Computed values

r²SCAN predicts that the vacancy–Si complex (V(Al)–Si(Al)) in 2H-AlN (charge -1, C1 symmetry, atom: the defect's Si, with 4 N as neighbours) has a single-atom (Einstein) wavenumber (stiffest axis, with all other atoms held) of 634 cm-1, a single-atom (Einstein) wavenumber (middle axis, with all other atoms held) of 525 cm-1 and a single-atom (Einstein) wavenumber (softest axis, with all other atoms held) of 506 cm-1. r2SCAN on r2SCAN+rVV10 geometries predicts that bulk non-polar orthorhombic (Pbcn) ZrO2 (remark: not checked against measurements; the Pbcn crystal isn't quite a minimum) has an energy relative to the bulk monoclinic (P21/c) phase of 125.9 meV per cation. HSE gives a substitutional nitrogen impurity (N_O) in low-density (5.24 g cm⁻³) amorphous InGaZnO4 (host O site (original neighbors: Ga 1.83 Å, Zn 1.98 Å, In 2.05 Å), Fermi level: CBM, references: 1/2 N2, 1/2 O2) (remark: a learned potential made the glass; not checked against measurements, and a related check on crystals missed; a single hole may be bound too weakly; one site in one model) a formation energy (charge 0) of 4.60 eV. DD-PBE0 on HSE06 geometries predicts that O on As's site in zinc-blende GaAs (F-43m) (charge 0, spin 1/2, about C3v symmetry, nucleus: As with 4 Ga at 2.45 to 2.48 Å, 8.33 Å from the atom with the most spin, mean of 6 alike) (remark: this charge is never the stable one) has a quadrupole coupling eQVzz/h of ⁷⁵As of 12.3 MHz and a net spin on the atom (in its Voronoi cell) of 0.003 electrons.